{"formula": "palladium platinum antimonide (Pd₄Pt₇Sb)", "sg": "C2/m", "xc": "r2SCAN meta-GGA", "ΔEf [eV/atom]": -0.10}
{"formula": "tantalum silicide (Ta₃Si)", "sg": "I-4", "xc": "r2SCAN meta-GGA", "ΔEf [eV/atom]": -0.46, "experiment": "Ta3Si (P42/n): formation enthalpy -154 kJ/mol (298 K)"}
{"formula": "barium manganese oxide (BaMnO₄)", "sg": "P2₁2₁2₁", "xc": "r2SCAN+U", "ΔEf [eV/atom]": -2.05, "experiment": "BaMnO4 (Pnma): formation enthalpy -1225.9 kJ/mol (single crystal, 298 K)"}
{"formula": "Y2Ni4Sn3", "sg": "Cmce", "xc": "r2SCAN meta-GGA", "ΔEf [eV/atom]": -0.45}
{"formula": "scandium palladium selenide (Sc₃PdSe)", "sg": "Cmcm", "xc": "r2SCAN meta-GGA", "ΔEf [eV/atom]": -1.05}
{"formula": "calcium chromium sulfide (CaCr₄S₈)", "sg": "R-3m", "xc": "r2SCAN meta-GGA", "ΔEf [eV/atom]": -1.12}
{"formula": "CoSSe", "sg": "P2₁3", "xc": "r2SCAN meta-GGA", "ΔEf [eV/atom]": -0.38}
{"formula": "Hf-Bi compound Hf₃Bi", "sg": "Cmcm", "xc": "r2SCAN meta-GGA", "ΔEf [eV/atom]": -0.14}
{"formula": "LiO₆P₂Rb", "sg": "Fdd2", "xc": "r2SCAN meta-GGA", "ΔEf [eV/atom]": -2.46}
{"formula": "CaMgAg6", "sg": "Pmm2", "xc": "r2SCAN meta-GGA", "ΔEf [eV/atom]": -0.15}
{"formula": "Na2Hf2ZrS6", "sg": "C2/m", "xc": "r2SCAN meta-GGA", "ΔEf [eV/atom]": -1.77}
{"formula": "Ag2BiF5", "sg": "Pnma", "xc": "r2SCAN meta-GGA", "ΔEf [eV/atom]": -1.87}
{"formula": "Mn-Rh-Ga-Al compound Mn₂Rh₄GaAl", "sg": "P4/mmm", "xc": "r2SCAN meta-GGA", "ΔEf [eV/atom]": -0.76}
{"formula": "Sr-Zn-In compound Sr₂ZnIn₂", "sg": "Amm2", "xc": "r2SCAN meta-GGA", "ΔEf [eV/atom]": -0.42}
{"formula": "strontium nickel arsenide (SrNi₂As₂)", "sg": "P4/nmm", "xc": "r2SCAN meta-GGA", "ΔEf [eV/atom]": -0.70}
{"formula": "RbAgPbCl4", "sg": "P21/m", "xc": "r2SCAN+rVV10", "ΔEf [eV/atom]": -1.42}
{"formula": "strontium nickel silicide (Sr₃Ni₃Si₇)", "sg": "Amm2", "xc": "r2SCAN meta-GGA", "ΔEf [eV/atom]": -0.49}
{"formula": "V-Fe-Al compound V₂Fe₄Al₃", "sg": "P-3m1", "xc": "r2SCAN meta-GGA", "ΔEf [eV/atom]": -0.24}
{"formula": "Zr4MoZn3", "sg": "P4/mmm", "xc": "r2SCAN meta-GGA", "ΔEf [eV/atom]": -0.26}
{"formula": "CuTi2O2(PO4)2", "sg": "P21/c", "xc": "r2SCAN meta-GGA", "ΔEf [eV/atom]": -2.58}
{"formula": "cerium iron boride (CeFe₄B₄)", "sg": "P4₂/n", "xc": "r2SCAN meta-GGA", "ΔEf [eV/atom]": -0.31}
{"formula": "Eu-Mg-Ag compound EuMgAg₅", "sg": "I-4m2", "xc": "r2SCAN meta-GGA", "ΔEf [eV/atom]": -0.21}
{"formula": "YScZr2", "sg": "Amm2", "xc": "r2SCAN meta-GGA", "ΔEf [eV/atom]": 0.05}
{"formula": "barium gallium arsenide (Ba₃GaAs₃)", "sg": "Pnma", "xc": "r2SCAN+rVV10", "ΔEf [eV/atom]": -1.20}
{"formula": "strontium lead telluride (SrPbTe₂)", "sg": "P4/mmm", "xc": "r2SCAN+rVV10", "ΔEf [eV/atom]": -1.26}
{"formula": "cesium strontium iodide (Cs₂Sr₃I₈)", "sg": "C2/m", "xc": "r2SCAN+rVV10", "ΔEf [eV/atom]": -1.87}
{"formula": "strontium tantalum oxide (Sr₂Ta₂O₇)", "sg": "Fd-3m", "xc": "r2SCAN meta-GGA", "ΔEf [eV/atom]": -3.27}
{"formula": "nickel aluminum germanide (Ni₈AlGe₂)", "sg": "Immm", "xc": "r2SCAN meta-GGA", "ΔEf [eV/atom]": -0.27}
{"formula": "Sr-Sn-Bi compound Sr₂SnBi₄", "sg": "P-4m2", "xc": "r2SCAN+rVV10", "ΔEf [eV/atom]": -0.54}
{"formula": "actinium tin oxide (Ac₂Sn₂O₇)", "sg": "Fd-3m", "xc": "r2SCAN meta-GGA", "ΔEf [eV/atom]": -2.76}
{"formula": "potassium cadmium antimonide (K₂CdSb₂)", "sg": "C2/m", "xc": "r2SCAN+rVV10", "ΔEf [eV/atom]": -0.49}
{"formula": "La-Zn-In compound La₂Zn₂In", "sg": "P4/mbm", "xc": "r2SCAN meta-GGA", "ΔEf [eV/atom]": -0.48}